DFT results

- Na$_2$Ca$_2$AsP (space group #115): hybrid DFT (HSE06) (remark: doubtful: it includes the strain energy of another functional's geometry) E$_{mix}$ (ref. NaCaP and NaCaAs, both F$\bar{4}$3m) 2.086 meV atom⁻¹